Computed values

V3WMn8Al2Si2 (space group P4/mmm) / DFT (PBEsol) / bulk modulus: 249 GPa
LiMgAlF6 (space group R3) / DFT (r2SCAN) / bulk modulus: 70 GPa
monoclinic AlMnBeO4 (space group No. 14) / r2SCAN+U / bulk modulus: 204 GPa
tetragonal VMnCs2F6 (space group No. 123) / r2SCAN+U / bulk modulus: 71 GPa
monoclinic V4Cr2C3H3 (space group No. 12), without spin polarization / DFT (r2SCAN) / bulk modulus: 278 GPa
tetragonal Au3Ho (space group No. 139), without spin polarization / DFT (r2SCAN) / bulk modulus: 118 GPa
orthorhombic AuGdLa (space group No. 38) / DFT (r2SCAN) / bulk modulus: 54 GPa
BaCuAl4Ge2 (space group P4/mmm) / DFT (r2SCAN) / bulk modulus: 63 GPa
trigonal ScSr2P2Cl (space group No. 164), without spin polarization / DFT (r2SCAN) / bulk modulus: 50 GPa
hexagonal TlHgBa (space group No. 194) / DFT (r2SCAN) / bulk modulus: 30 GPa
trigonal Y2CF2 (space group No. 164) / r2SCAN+rVV10 / bulk modulus: 129 GPa
alpha-Zr2N2S / DFT (PBE) / bulk modulus: 158 GPa